Calculated properties

According to HSE06-D3(BJ)//r2SCAN+rVV10, the etch step (*Si)SiH2Cl + HCl(g) → *SiH + SiH2Cl2(g) (HCl breaking the last Si-Si back bond) on Si(111), with one H on each top Si atom (1.15 nm² cell) (remark: its k-points omit Γ, so the gap may be too wide) has a calculated band gap of the thin slab before the reaction step, including surface states of 1.85 eV, a highest occupied orbital energy of the initial slab on the absolute vacuum scale of -5.50 eV, a pre-reaction lowest unoccupied energy level of the slab with respect to vacuum of -3.65 eV, a calculated electronic gap of the thin slab model at the TS geometry, counting surface states of 1.86 eV, a calculated HOMO–LUMO gap of the thin slab after the step (including surface states, any gaseous product removed) of 1.85 eV and a top of the slab's occupied states relative to vacuum at the end of the step, with any evolved gas removed of -5.27 eV.
According to DFT-r2SCAN, a vacancy of Ga next to a vacancy of O in InGaZnO4 (space group P2/m) (with its cations ordered, on the O site with 2 Ga + 2 Zn neighbours at a mean 1.99 Å, net spin 1 μB at charge 0 and 0 μB at charge -1) (remark: such energies were too low in their lab check) has a vertical emission energy for radiative capture of an electron by the defect in charge state 0 of 0.81 eV, a vertical absorption energy for exciting an electron from the defect at charge -1 to the conduction band of 1.69 eV, a vertical PL energy, valence band hole captured by the defect at q = -1 of 0.10 eV and a vertical valence-band-to-defect transition energy, initial charge 0 of 0.98 eV.
According to r2SCAN + T-matrix and Boltzmann transport, C-site Ge in 4H-silicon carbide (polytype 4H, h-type C site, defect charge +1, unpaired electrons: 1, carrier scattering omitted, 1E20 defects/cm3, temperature 300 K, relaxation-time approx.) (remark: this method missed its lab check on dopants that give free carriers; the defect's scattering is probably a little low; leaves out scattering by the defect's spin or reorientation; rough, as its electronic state depends on the k-points) has a phonon frequency at 50% cumulative lattice thermal conductivity of 2.4 THz and a cutoff phonon mean free path for 50% accumulation of κ_lat of 1700 nm.
At the PBE0-D3(BJ) on r2SCAN+rVV10 geometries level, the reaction Si-O + HF → Si-F + H-O of one molecule with one Si-O bond in amorphous phase of Si₂N₂O (single site chosen for a low-energy transition state: bond length 1.63 Å, Si under attack with 3 O and 1 N neighbors, departing O with 2 Si neighbors and a bond angle of 120°) (remark: barely checked against measurements; a learned potential made the glass; probably about 0.2 eV too low, to judge by coupled cluster on molecules; the attacked bond doesn't fully break) shows a saddle-point energy (isolated molecule + pristine glass taken as zero) of 0.17 eV and a barrier to reaction from the molecule's energetically most favourable state beside the bond of 0.64 eV.
According to RPBE//rev-vdW-DF2, the reaction Ru(cod)(CO)3(g) + 8 (CH3)2NNH2(g) → Ru(s) + 8 CH3NCH2(g) + 8 HCN(g) + 3 CO(g) + 14 H2(g) (cod: 1,5-cyclooctadiene) (remark: this method missed its lab check, putting depositions too far uphill) has a reaction energy (electronic) of 13.57 eV, a reaction free energy at 200 °C with each gas at 1 bar of -7.46 eV, a reaction free energy at 300 °C with each gas at 1 bar of -10.96 eV and a reaction free energy at 400 °C with each gas at 1 bar of -14.49 eV.
According to B3LYP-D4/C-PCM, the first intermediate in the aqueous cleavage of the Si-As bond of Si(OH)3-AsH2 (a cluster model of arsenic-doped silicon) by F⁻ (3 further explicit waters, etchant at 1 mol/L, associative path; at this point: adduct) has a Si(central)–As(leaving) bond length of 2.406 Å, a new Si–F bond length of 1.773 Å and an angle of the new bond relative to the bond to the leaving group of 87 degrees.
At the DFT-r2SCAN level, the Σ83 [1-10](119) symmetric tilt GB in FCC Ag (remark: not checked against measurements; a lower structure may exist; may depend on the cell's size) shows an ideal work of separation referenced to relaxed pristine surfaces of 1.67 J/m2.
According to ωB97M-V//ωB97X-D3(BJ), gaseous SbCl2(SH) (name: dichloro(sulfanyl)antimony) (remark: not checked against measurements) has an IP_vert of 10.10 eV, an adiabatic ionization energy (AIE) of 9.62 eV, an E(neutral) − E(anion) with both at the neutral equilibrium geometry of 0.35 eV, an adiabatic electron affinity of 1.90 eV and a vertical detachment energy of the anion of 3.32 eV.